Simulation summary

SiAl (space group #65) | DFT-PBEsol | electronic density of states near the Fermi level (within about 0.2 eV) 0.414 states/eV per atom | mean Fermi speed 13.76 10⁵ m/s
TaSnSe3Te (space group P3m1) | r2SCAN+rVV10 | electronic density of states near the Fermi level (within about 0.2 eV) 0.676 states/eV per atom
VPdGe (space group #129) | DFT (LDA) | electronic density of states near the Fermi level (within about 0.2 eV) 0.986 states/eV per atom
hexagonal diamond Sn (space group #194) | DFT-PBEsol | electronic density of states near the Fermi level (within about 0.2 eV) 0.050 states/eV per atom | G_VRH 23.23 GPa | E_Hill 59.06 GPa | c11 77.15 GPa | c12 30.02 GPa | c13 20.73 GPa; vs lab value: Sn (tetragonal, I41/amd): shear modulus = 18 GPa (298 K); Sn (β (tetragonal), I41/amd): Young's modulus = 44 GPa
Cd3GaN (space group Pm-3m) | RPBE | electronic density of states near the Fermi level (within about 0.2 eV) 0.617 states/eV per atom
ReSTe (space group P-6m2), at 2 GPa | DFT-PBE | electronic density of states near the Fermi level (within about 0.2 eV) 0.852 states/eV per atom
Heusler Co2MnSi (space group #225), using the Co2MnGa cell parameters | DFT-PBEsol | electronic density of states near the Fermi level (within about 0.2 eV) 0.310 states/eV per atom | mean Fermi speed 5.075 10⁵ m/s | spin polarization near E_F 99.02 % | G_VRH 105.5 GPa | E_Hill 269.9 GPa | c11 297.6 GPa
NiAs-type NbS (space group P63/mmc) | vdW-DF2 (remark: doubtful: it relaxed to a cell whose proportions differ from the given one's by over 8%) | electronic density of states near the Fermi level (within about 0.2 eV) 1.369 states/eV per atom | mean Fermi speed 2.794 10⁵ m/s
CdRuPSb (space group #160) | DFT (LDA) | electronic density of states near the Fermi level (within about 0.2 eV) 0.540 states/eV per atom | mean Fermi speed 6.186 10⁵ m/s
MgLa2WO6 (space group #148) | DFT (LDA) | electronic density of states near the Fermi level (within about 0.2 eV) 0.438 states/eV per atom
MoN (space group P63/mmc), -1% biaxial strain in the (0001) plane | DFT (LDA) | electronic density of states near the Fermi level (within about 0.2 eV) 0.369 states/eV per atom | strain energy per atom 4.873 meV per atom | ⟨σ_∥⟩ (tension positive) -8.082 GPa
Zr2Rh (space group I4/mcm) | optB88-vdW | electronic density of states near the Fermi level (within about 0.2 eV) 1.377 states/eV per atom
MoIr (space group P-3m1), on the lattice of RuIr | SCAN | electronic density of states near the Fermi level (within about 0.2 eV) 0.759 states/eV per atom | mean Fermi speed 5.073 10⁵ m/s
WMoCSi (space group #156) | DFT (LDA) | electronic density of states near the Fermi level (within about 0.2 eV) 0.344 states/eV per atom | mean Fermi speed 4.497 10⁵ m/s
RuTaO4 (space group #65) | DFT (LDA) | electronic density of states near the Fermi level (within about 0.2 eV) 0.630 states/eV per atom | maximum local spin moment 0.000 Bohr magnetons
NbWMo2 (space group Fm-3m) | DFT (LDA) | electronic density of states near the Fermi level (within about 0.2 eV) 0.471 states/eV per atom | mean Fermi speed 7.023 10⁵ m/s